{"formula": "Ba3As2S8", "sg": "P-3m1, no. 164", "case": "(0001)-plane biaxial strain: -0.75%", "xc": "r2SCAN", "a-axis length [Å]": 6.730, "c lattice constant [Å]": 8.849, "crystal density [g/cm^3]": 3.914, "mean NN distance [Å]": 2.380, "shortest center-to-vertex distance in the Ba coordination polyhedron [Å]": 3.061, "maximum first-shell bond length around barium [Å]": 3.657}
{"formula": "PtW8", "sg": "I4/mmm, no. 139", "case": "pressure: 12 GPa", "xc": "r2SCAN", "a-axis length [Å]": 9.329, "c lattice constant [Å]": 3.190, "crystal density [g/cm^3]": 19.93, "mean NN distance [Å]": 2.687, "shortest center-to-vertex distance in the W coordination polyhedron [Å]": 2.654, "maximum first-shell bond length around tungsten [Å]": 3.190}
{"formula": "InPtTi6", "sg": "Pm-3, no. 200", "xc": "r2SCAN", "density of states within about 0.2 eV of the Fermi energy [states/eV per atom]": 1.061}
{"formula": "InPdF6", "sg": "P-1, no. 2", "case": "ε_[100] = +1.2%, uniaxial", "xc": "PBEsol+DMFT", "highest long-lived on-site d-electron moment in the paramagnetic (PM) phase [μ_B]": 0.892, "maximum equal-time d-shell moment [μ_B]": 1.151}
{"formula": "MoTi4GeSi2", "sg": "Imm2, no. 44", "xc": "HSE06", "volume per atom [Å^3/atom]": 14.9}
{"formula": "CsMg2Cd2As3", "sg": "P4mm", "xc": "HSE06", "volume per atom [Å^3/atom]": 27.7}
{"formula": "Ba3Pd2Ag2", "sg": "Immm", "xc": "PET-OMat-S (machine-learned potential)", "volume per atom [Å^3/atom]": 31.4}
{"formula": "CmCl3", "sg": "P63/m, no. 176", "case": "[11-20]–[1-100] shear strain: +2.4%", "xc": "r2SCAN", "lowest optical phonon frequency at Γ (imaginary shown as negative) [cm^-1]": 63.67}